Computed values

r²SCAN predicts that Cd3ZnTe4 [Amm2] (+3% [100] uniaxial strain, lateral dimensions fixed) (remark: without LO-TO splitting) has a highest-frequency Γ mode without LO–TO splitting of 156 cm⁻¹.
GGA-PBEsol gives MgZr2Rh [P4mm] (remark: without LO-TO splitting) a highest-frequency Γ mode without LO–TO splitting of 284 cm⁻¹.